When OsGe (space group P213) is calculated with TPSS, the onset of strong absorption (10 per μm) is 0.840 eV, the reflectance at 589 nm is 51.72 %, the refractive index at 589 nm is 4.716, the extinction coefficient at 589 nm is 2.530, the refractive index at 193 nm is 2.826 and the extinction coefficient at 193 nm is 3.039.
We ran vdW-DF-cx on a (100)-oriented Cr5 Ni1 S8 surface (space group P-1, triclinic) (10.1 Å film) (remark: not the ground state; doubtful: it includes the strain energy of another functional's geometry) and found that its surface energy is 0.60 J/m².
When Co1 Ni1 Pt2 (space group I4/mmm, tetragonal) is calculated with MVS, the density of states within about 0.2 eV of the Fermi level is 1.166 states/eV per atom, the mean Fermi velocity is 3.027 10⁵ m/s, the spin polarisation near the Fermi level is -75.82 % and the largest spin moment on one atom is 2.236 μB.
When a neutral Pd vacancy (next to 9 Pd and 3 Rh) in Pd4 Rh1 (space group R-3m, rhombohedral) (35-atom cell) is calculated with BEEF-vdW, the density of states within about 0.4 eV of the Fermi level is 1.681 states/eV per atom.
When the (001) surface of TiGa (space group I41/amd) (14.4 Å film) is calculated with r²SCAN, the surface energy is 1.47 J/m².
When TiPd2 (space group I4/mmm) is calculated with rVV10, the density of states within about 0.4 eV of the Fermi level is 0.656 states/eV per atom.
When a neutral S vacancy (site 1 of 5) in Hf4 S10 Ti1 (space group P-3m1, trigonal) (45-atom cell, from the pure elements) is calculated with MACE-MPA-0+D3(BJ) (machine-learned potential), the formation energy is 3.58 eV.
When a (11-20)-oriented Ni1 O6 Ru1 Sr1 surface (space group P312, trigonal) (10.0 Å film) is calculated with r²SCAN, the largest spin moment on one atom is 1.011 μB.
We ran PBEsol on Mo2 Nb3 Ta1 W6 (space group Immm, orthorhombic) and found that its formation energy is -0.08 eV per atom.
We ran HSE06 on a (11-20)-oriented Br2 Ca1 Hg1 surface (space group R-3m, rhombohedral) (6.2 Å film) and found that its theoretical band gap is 3.64 eV.
We ran r2SCAN+rVV10 on Mo4 Ni3 (space group Cmmm, orthorhombic) (remark: doubtful: the cells may be in different spin or electronic states, so their differences needn't come from the stated change) and found that its density of states within about 0.4 eV of the Fermi level is 1.089 states/eV per atom.
We ran r²SCAN on Hg1 Mg1 S3 Zn1 (space group P3m1, trigonal) and found that its lattice constant a is 3.987 Å and its lattice constant c is 19.75 Å.